With ωB97M-V//r2SCAN+rVV10, we obtain for As(NMe2)3 adsorbed on α-cristobalite SiO2(101) with 4.9 single silanols per nm² (coverage 0.61 per nm², intact) (remark: the same calculation in r2SCAN+rVV10 missed its lab check) an E_slab+ads − E_slab − E_ads,free of -0.98 eV.
With RPBE, we obtain for CH3 on H-precovered Ru(0001) at one monolayer, H in fcc hollows (coverage 0.99 per nm², intact) (remark: not checked against measurements; at best metastable, as a reacted form is lower in r2SCAN+rVV10) an E_slab+ads − E_slab − E_ads,free of -0.74 eV.
Calculations on AlMe3 adsorbed on amorphous Al2O3 with 7.2 OH per nm² (coverage 0.90 per nm², intact) with RPA+rSE@PBEsol//r2SCAN+rVV10 (remark: not checked against measurements; one small patch, and a learned potential made the glass; counts from the monomer, though the vapour can be largely dimers; the surface is metastable, as it has a lower form; at best metastable, as a reacted form is lower in r2SCAN+rVV10; a bond of the surface opens) yield an E_slab+ads − E_slab − E_ads,free of -1.80 eV.
With RPBE//rev-vdW-DF2, we obtain for cyclo[C(CCH2)CHCHCHCH] adsorbed on Ru/Si-terminated CsCl-type RuSi(110) (remark: the same calculation in rev-vdW-DF2 missed its lab check) a chemisorption or physisorption energy (negative if bound) of -0.62 eV and a reaction energy of formation from gaseous CH4 and gaseous H2 of 10.22 eV.
Calculations on adsorbed SiHCl3 on unpassivated Si(100) with a p(2×2) buckled-dimer reconstruction (coverage 0.85 per nm², intact) with r2SCAN+rVV10 (remark: this method missed its lab check; at best metastable, as a reacted form is lower in r2SCAN+rVV10) yield an E_slab+ads − E_slab − E_ads,free of -0.42 eV.
With RPBE-D3//r2SCAN+rVV10, we obtain for NH3 adsorbed on bare amorphous HfO2 (coverage 0.84 per nm², intact) (remark: not checked against measurements; one small patch, and a learned potential made the glass) an E_slab+ads − E_slab − E_ads,free of -1.61 eV.
Calculations on cyclo[C(CCH)CHCHCHCHCH] adsorbed on Mo(110) precovered with 10.7 O per nm² (1.12 nm² cell) with optB88-vdW//rev-vdW-DF2 (remark: the same calculation in rev-vdW-DF2 missed its lab check on clean surfaces; the layer rearranges into a higher form than its reference, and a lower one may exist; the layer has a lower arrangement that the search missed) yield a chemisorption or physisorption energy (negative if bound) of -3.53 eV and a ΔΔE_ads vs. clean surface (positive = weaker binding) of 1.67 eV.